Calculated properties

surface reaction (CH3)2NNH2_ads → CH3N(CH2)NH2_ads + H_ads on single-crystal Mo(110) by rev-vdW-DF2 (remark: this method missed its lab check) → E_TS − E_IS, with the adsorbed reactant as initial state 0.50 eV, E_TS relative to the gas-phase reactant -1.28 eV
the reaction HCO* → CO* + H* on Ru(10-15) by r2SCAN+rVV10//rev-vdW-DF2 (remark: the same calculation in rev-vdW-DF2 missed its lab check) → E_TS − E_IS, with the adsorbed reactant as initial state 0.06 eV
splitting of CHC(O)O* into co-products CO2* and CH* on the (111) face of rhodium by rev-vdW-DF2 (remark: this method missed its lab check) → E_TS − E_IS, with the adsorbed reactant as initial state 0.37 eV
surface reaction Si(CH3)2(OC(CH3)(CHC(CH3)(O)))(ads) → acac(ads) + Si(CH3)2(ads) on Ir(111), acac: acetylacetonate by optB88-vdW//rev-vdW-DF2 (remark: the same calculation in rev-vdW-DF2 missed its lab check) → E_TS − E_IS, with the adsorbed reactant as initial state 0.79 eV